DFT results

crystal; symmetry; method; calculated energy gap [eV]
Ga2AlP3; Cm; HSE06@PBE; 2.27